Simulation summary

[PET-OMAD-S (machine-learned potential)] SnGe6C (P3m1), Sb atom occupying a Sn lattice site, 1 out of 4: substitution energy = 0.96 eV
[r2SCAN+SOC] ZnSnAs2 (P-4m2), Bi atom occupying a Zn lattice site, 1 out of 8 (remark: doubtful: it includes the strain energy of another functional's geometry): substitution energy = 2.61 eV